First-principles data

compound, symmetry, case, functional, result
rhombohedral tristrontium aluminate, R32, -, r²SCAN0, net moment 0.00 μB/atom
monoclinic monocalcium aluminate, P21/m, "neutral vacancy on the O sublattice (V_O), O-rich", r2SCAN meta-GGA, defect formation energy 7.26 eV
IrSb2, P21/c, -, HSE06 hybrid DFT, theoretical least direct gap 1.07 eV
monoclinic Ti24Al8C32N, Cm, spin-unpolarized, r2SCAN meta-GGA, energy of formation -0.58 eV/atom
Mg4RuIn8Sn3As16, I-4m2, -, r²SCAN+rVV10, bulk modulus 59 GPa
tetragonal Cu2InBS4, I-4, -, derived from a search for surface states (r²SCAN), share of the crystal's semilocal gap that the face keeps 99 %
orthorhombic BiScSe3, Pnma, "(001) face, slab: large", the study of adsorption in HSE06+D4 (starting from r²SCAN+rVV10's structures), adsorption energy of CO by HSE06+D4 -0.21 eV
cubic La4Zn2O, Fd-3m, (100) face, r2SCAN meta-GGA, adsorption energy of whole H2 in r2SCAN -0.23 eV